| formula | symmetry | functional | result |
|---|---|---|---|
| BaLa2Mn3O9 | P-3c1 | r2SCAN+U | Ba-5d N(E<sub>F</sub>) per eV per Ba atom 0.001; La-5d N(E<sub>F</sub>) per eV per La atom 0.003; La-4f N(E<sub>F</sub>) per eV per La atom 0.001; Mn-3d N(E<sub>F</sub>) per eV per Mn atom 0.16; O-2p N(E<sub>F</sub>) per eV per O atom 0.041 |
| Ag5As | Cmmm | r2SCAN meta-GGA | Ag-4d N(E<sub>F</sub>) per eV per Ag atom 0.050; As-4s N(E<sub>F</sub>) per eV per As atom 0.025; As-4p N(E<sub>F</sub>) per eV per As atom 0.63 |
| Ca5Pt2In | I4/mcm | r2SCAN meta-GGA | Ca-3d N(E<sub>F</sub>) per eV per Ca atom 0.19; Pt-5d N(E<sub>F</sub>) per eV per Pt atom 0.050; In-5s N(E<sub>F</sub>) per eV per In atom 0.025; In-5p N(E<sub>F</sub>) per eV per In atom 0.50 |
| Tb2AuAl6Si4 | R-3m | r2SCAN meta-GGA | Tb-5d N(E<sub>F</sub>) per eV per Tb atom 0.53; Au-5d N(E<sub>F</sub>) per eV per Au atom 0.023; Al-3p N(E<sub>F</sub>) per eV per Al atom 0.12; Si-3p N(E<sub>F</sub>) per eV per Si atom 0.11 |
| tetragonal Pd<sub>3</sub>Al | I4/mcm, #140 | r2SCAN meta-GGA | Pd-4d N(E<sub>F</sub>) per eV per Pd atom 0.35; Al-3p N(E<sub>F</sub>) per eV per Al atom 0.22 |
| tetragonal Ba<sub>8</sub>Pd<sub>5</sub>Ag | I-4, #82 | r2SCAN meta-GGA | Ba-5d N(E<sub>F</sub>) per eV per Ba atom 0.77; Pd-4d N(E<sub>F</sub>) per eV per Pd atom 0.074; Ag-4d N(E<sub>F</sub>) per eV per Ag atom 0.020 |
| tetragonal Hf<sub>5</sub>TaRu<sub>4</sub> | P4/mmm, #123 | r2SCAN meta-GGA | Hf-5d N(E<sub>F</sub>) per eV per Hf atom 0.34; Ta-5d N(E<sub>F</sub>) per eV per Ta atom 0.80; Ru-4d N(E<sub>F</sub>) per eV per Ru atom 0.15 |
| tetragonal Ca<sub>2</sub>Pt<sub>4</sub>Zn<sub>3</sub>Ga | P-4m2, #115 | r2SCAN meta-GGA | Ca-3d N(E<sub>F</sub>) per eV per Ca atom 0.26; Pt-5d N(E<sub>F</sub>) per eV per Pt atom 0.17; Zn-3d N(E<sub>F</sub>) per eV per Zn atom 0.009; Ga-4s N(E<sub>F</sub>) per eV per Ga atom 0.070; Ga-4p N(E<sub>F</sub>) per eV per Ga atom 0.57 |
| orthorhombic Sc<sub>6</sub>Cu<sub>2</sub>Zn | Immm, #71 | r2SCAN meta-GGA | Sc-3d N(E<sub>F</sub>) per eV per Sc atom 0.84; Cu-3d N(E<sub>F</sub>) per eV per Cu atom 0.080; Zn-3d N(E<sub>F</sub>) per eV per Zn atom 0.012 |
| hexagonal Y<sub>3</sub>Mg<sub>3</sub>PdPt<sub>2</sub> | P-62m, #189 | r2SCAN meta-GGA | Y-4d N(E<sub>F</sub>) per eV per Y atom 1.44; Pd-4d N(E<sub>F</sub>) per eV per Pd atom 0.17; Pt-5d N(E<sub>F</sub>) per eV per Pt atom 0.18 |
| Mg3Hf2 | R-3m | r2SCAN meta-GGA | Hf-5d N(E<sub>F</sub>) per eV per Hf atom 0.57 |
| tetragonal Sc<sub>2</sub>AgAl<sub>9</sub> | P4/mmm, #123 | r2SCAN meta-GGA | Sc-3d N(E<sub>F</sub>) per eV per Sc atom 0.44; Ag-4d N(E<sub>F</sub>) per eV per Ag atom 0.10; Al-3p N(E<sub>F</sub>) per eV per Al atom 0.20 |
| orthorhombic La<sub>2</sub>AgAu<sub>3</sub> | Imm2, #44 | r2SCAN meta-GGA | La-5d N(E<sub>F</sub>) per eV per La atom 0.77; La-4f N(E<sub>F</sub>) per eV per La atom 0.11; Ag-4d N(E<sub>F</sub>) per eV per Ag atom 0.033; Au-5d N(E<sub>F</sub>) per eV per Au atom 0.049 |
| monoclinic Ni<sub>2</sub>Rh<sub>4</sub>IrPt<sub>2</sub> | C2/m, #12 | r2SCAN meta-GGA | Ni-3d N(E<sub>F</sub>) per eV per Ni atom 1.22; Rh-4d N(E<sub>F</sub>) per eV per Rh atom 1.14; Ir-5d N(E<sub>F</sub>) per eV per Ir atom 1.29; Pt-5d N(E<sub>F</sub>) per eV per Pt atom 0.74 |
| tetragonal CaSi<sub>3</sub> | I4/mmm, #139 | r2SCAN meta-GGA | Ca-3d N(E<sub>F</sub>) per eV per Ca atom 0.20; Si-3p N(E<sub>F</sub>) per eV per Si atom 0.24 |
| monoclinic ZnSc<sub>6</sub>Se<sub>3</sub>S<sub>2</sub> | C2/m, #12 | r2SCAN meta-GGA | Zn-3d N(E<sub>F</sub>) per eV per Zn atom 0.020; Sc-3d N(E<sub>F</sub>) per eV per Sc atom 0.61; Se-4p N(E<sub>F</sub>) per eV per Se atom 0.070; S-3p N(E<sub>F</sub>) per eV per S atom 0.037 |
| orthorhombic La<sub>2</sub>Cu<sub>3</sub> | Cmcm, #63 | r2SCAN meta-GGA | La-5d N(E<sub>F</sub>) per eV per La atom 1.12; La-4f N(E<sub>F</sub>) per eV per La atom 0.12; Cu-3d N(E<sub>F</sub>) per eV per Cu atom 0.065 |
| orthorhombic Y<sub>3</sub>As<sub>2</sub>P | Fddd, #70 | r2SCAN meta-GGA | Y-4d N(E<sub>F</sub>) per eV per Y atom 0.075; As-4s N(E<sub>F</sub>) per eV per As atom 0.00; As-4p N(E<sub>F</sub>) per eV per As atom 0.068; P-3p N(E<sub>F</sub>) per eV per P atom 0.056 |
| tetragonal Mg<sub>2</sub>Ni<sub>4</sub>C | I4<sub>1</sub>/amd, #141 | r2SCAN meta-GGA | Ni-3d N(E<sub>F</sub>) per eV per Ni atom 0.62; C-2p N(E<sub>F</sub>) per eV per C atom 0.47 |
| orthorhombic LaPd | Cmcm, #63 | r2SCAN meta-GGA | La-5d N(E<sub>F</sub>) per eV per La atom 0.91; La-4f N(E<sub>F</sub>) per eV per La atom 0.089; Pd-4d N(E<sub>F</sub>) per eV per Pd atom 0.098 |
| tetragonal TiFeIr<sub>4</sub>Zn<sub>2</sub> | P4/mmm, #123 | r2SCAN meta-GGA | Ti-3d N(E<sub>F</sub>) per eV per Ti atom 0.14; Fe-3d N(E<sub>F</sub>) per eV per Fe atom 0.13; Ir-5d N(E<sub>F</sub>) per eV per Ir atom 0.22; Zn-3d N(E<sub>F</sub>) per eV per Zn atom 0.009 |
| trigonal TbAl<sub>2</sub>Si<sub>2</sub> | P-3m1, #164 | r2SCAN meta-GGA | Tb-5d N(E<sub>F</sub>) per eV per Tb atom 0.70; Al-3p N(E<sub>F</sub>) per eV per Al atom 0.13; Si-3p N(E<sub>F</sub>) per eV per Si atom 0.11 |
| tetragonal CaNiGeH | P4/nmm, #129 | r2SCAN meta-GGA | Ca-3d N(E<sub>F</sub>) per eV per Ca atom 0.17; Ni-3d N(E<sub>F</sub>) per eV per Ni atom 0.57; Ge-4s N(E<sub>F</sub>) per eV per Ge atom 0.018; Ge-4p N(E<sub>F</sub>) per eV per Ge atom 0.43; H-1s N(E<sub>F</sub>) per eV per H atom 0.011 |
| ZrRuPt2 | P4/mmm | r2SCAN meta-GGA | Zr-4d N(E<sub>F</sub>) per eV per Zr atom 0.23; Ru-4d N(E<sub>F</sub>) per eV per Ru atom 1.07; Pt-5d N(E<sub>F</sub>) per eV per Pt atom 0.45 |